DFT results

* Nb2 Rh1 V1 (#123), +3% biaxial strain in the (001) plane: DFT-r2SCAN lattice constant a 3.250 Å, lattice constant c 6.144 Å, density 8.689 g/cm³, mean distance to the nearest neighbour 2.754 Å, shortest distance from V to its first shell of neighbours 2.743 Å, longest distance from V to its first shell of neighbours 2.743 Å